AlRu [Pm-3m], Si dissolved, rich limits from the elemental reference phases or the onset of spontaneous vacancy formation, neglecting secondary compound phases
functional: RPBE on r2SCAN geometries
remark: the same calculation in r2SCAN missed its lab check; this route is in doubt
equilibrium activation energy Q for diffusion via Ru vacancies in the Ru-rich limit, measured from its lowest-energy site: 4.81 eV
activation energy for Al-vacancy-mediated diffusion at equilibrium under Ru-rich conditions, referenced to the most stable site: 5.10 eV
activation energy for Ru-vacancy-mediated diffusion at equilibrium under Al-rich conditions, referenced to the most stable site: 1.18 eV
equilibrium activation energy Q for diffusion via Al vacancies in the Al-rich limit, measured from its lowest-energy site: 6.55 eV